First-principles data

Calculations on Mg3FeInN4 (P6_3mc, no. 186) with r²SCAN yield a mean atomic volume of 12.9 Å^3/atom.
Calculations on Co3Pd5 (P4/nmm) with r²SCAN yield a mean atomic volume of 13.6 Å^3/atom.